DFT results

r²SCAN on HSE06 geometries run on m-HfO₂, Sc_Hf-C_O associate, charge +1, spin 1, on the O site with 3 Hf at a mean 2.08 Å, about C1 symmetry, nucleus: Hf with 7 O at 2.03 to 2.32 Å, 3.16 Å from the atom with the most spin (remark: the ground state is unsure) finished: net spin on the atom (in its Voronoi cell) = 0.022 electrons